Calculated properties

At the r2SCAN molecular dynamics level, the recoil ejection of NH from the surface of AlN(101̄0) with every top-layer Al capped by one OH group and every top-layer N capped by one H (10.84 eV of recoil energy imparted along the outward normal to the entire NH moiety, attached via 3 N–Al bonds with its N lying 2.25 Å beneath the topmost atom, 0.93 nm² simulation cell, 0 K, single run) shows a restoring force on the NH group at t = 4.67 fs of 6.12 eV/Å, a restoring force on the NH group at t = 10.19 fs of 7.85 eV/Å, a restoring force on the NH group at t = 17.66 fs of 4.26 eV/Å, a restoring force on the NH group at t = 28.11 fs of 1.09 eV/Å, a restoring force on the NH group at t = 42.34 fs of 0.92 eV/Å and a restoring force on the NH group at t = 61.73 fs of 0.76 eV/Å. At the r2SCAN molecular dynamics level, the recoil ejection of NH from the surface of (0001) surface of β-Si₃N₄ bearing 6.0 F and 6.0 NH per nm² (kick 25° from the outward normal at a random open azimuth to the group NH as a whole, which has 2 N-Si bonds to the surface and whose N lies 1.32 Å below the highest atom, 1.50 nm² cell at 0 K, one trajectory after a recoil of 11.47 eV) shows a restoring force on the NH group at t = 5.43 fs of 7.87 eV/Å, a restoring force on the NH group at t = 11.43 fs of 4.54 eV/Å, a restoring force on the NH group at t = 20.79 fs of 1.89 eV/Å, a restoring force on the NH group at t = 32.24 fs of -0.47 eV/Å, a restoring force on the NH group at t = 42.5 fs of -0.30 eV/Å and a restoring force on the NH group at t = 53.44 fs of 0.00 eV/Å.